[HSE] ZrAl2Ga (P4/mmm) (remark: doubtful: it includes the strain energy of another functional's geometry): formation enthalpy = -0.52 eV/atom
[revTPSS] YCrSi (P4/nmm) (remark: not the ground state; doubtful): DOS within ~0.2 eV of EF = 1.192 states/eV per atom
[r²SCAN] PbGe3Se2Te2 (Cm): formation enthalpy = -0.20 eV/atom
[PET-OMat-S (machine-learned potential)] MnFe2Pt3 (P4/mmm) (remark: not the ground state): V/N = 14.6 A^3/atom
[mTASK] ordered TiS0.5Se1.5 (Pm): computed energy band gap = 0.00 eV
[GGA-PBEsol] Ga4PAs2Sb (I-42m): computed energy band gap = 0.46 eV
[MACE-MPA-0 (machine-learned potential)] Y3Ir2Au (P4/mmm): formation enthalpy = -0.82 eV/atom
[r²SCAN] Ir2SbAsSe2 (P21): effective mass of electrons = 0.40 m_e
[r²SCAN] ordered Ta0.5Nb0.5W (Fm-3m): DOS within ~0.2 eV of EF = 0.704 states/eV per atom, mean magnitude of the group velocity on the Fermi surface = 6.938 10⁵ m/s
[GGA-PBEsol] MgCdZnS3 (Imm2): static dielectric constant ε0 = 8.4
[LDA] MoN (P6_3/mmc), [0001] axis strained uniaxially by +1% (remark: without LO-TO splitting): top zone-centre optical mode = 620 cm⁻¹
[AM05] zinc-blende CdSe (F-43m), +2% biaxial strain in the (110) plane, other dimensions held: ΔE vs. the undeformed cell = 8.197 meV/atom, ⟨σ∥⟩ (tension positive) = 2.156 GPa
[GGA-PBEsol] MgBeSi2As4 (I-4): formation enthalpy = -0.20 eV/atom
[HSE] BaLa2Fe (R3m): min. optical phonon freq. at Γ (imag. as negative) = -64.68 cm⁻¹
[GGA-PBEsol] La2ZnO4 (I4/mmm): bulk elastic modulus = 136 GPa
[PET-OMAD-S (machine-learned potential)] NaTlCdS2 (C2/m): bulk elastic modulus = 29 GPa